First-principles data

[ωB97M-V//r2SCAN+rVV10] Si2H6 adsorbed on an α-cristobalite SiO2(101) slab carrying 4.9 Si-CH3 per nm², molecular adsorption, coverage 0.61 nm⁻² (remark: not checked against measurements): adsorption energy (negative if bound) = -0.33 eV
[rev-vdW-DF2//r2SCAN+rVV10] WF6/OH:4H-SiC(0001), with each top-layer Si bonded to a single OH, molecular adsorption, coverage 1.02 nm⁻² (remark: not checked against measurements; an idealized termination): adsorption energy (negative if bound) = -0.21 eV
[ωB97M-V//r2SCAN+rVV10] atomic H adsorbed on β-Si3N4(0001) with 6.0 OH and 6.0 NH per nm², 0.67 adsorbates per nm² (remark: not checked against measurements; the surface is metastable, as it has a lower form): adsorption energy (negative if bound) = 0.04 eV, adsorption energy (against half a free H2 molecule) = 2.39 eV
[RPBE-D3//r2SCAN+rVV10] HNEt2 adsorbed on a free monolayer of MoS2, coverage 0.72 per nm², intact (remark: not checked against measurements): adsorption energy (negative if bound) = -0.49 eV
[RPBE//rev-vdW-DF2] HMe-amd adsorbed on Si-terminated IrSi(011) (axes b < a < c), HMe-amd: N,N'-dimethylacetamidine (remark: the same calculation in rev-vdW-DF2 missed its lab check): adsorption energy (negative if bound) = -1.15 eV, formation energy (against CH4(g), NH3(g) and H2(g)) = 4.17 eV
[RPA@PBEsol//r2SCAN+rVV10] SiCl4 adsorbed on Si(110), with one H on each top Si atom, coverage 0.80 per nm², intact (remark: not checked against measurements): adsorption energy (negative if bound) = -0.25 eV
[rev-vdW-DF2] adsorbed CH4 on Si-terminated NiSi2(111) (remark: this method missed its lab check): adsorption energy (negative if bound) = -0.12 eV
[rev-vdW-DF2] CH2CCH2 adsorbed on the Al-terminated θ-CuAl2(001) surface (remark: this method missed its lab check): adsorption energy (negative if bound) = -2.15 eV, formation energy (against CH4(g) and H2(g)) = 2.56 eV